DFT results

Crystal & Symmetry & System & Functional & Conduction band minimum below the vacuum level [eV] \\
\hline
yttrium(III) selenide (Y$_{2}$Se$_{3}$) & R$\bar{3}$m & 2D form, 3 ML & DFT (LDA) & 5.05 \\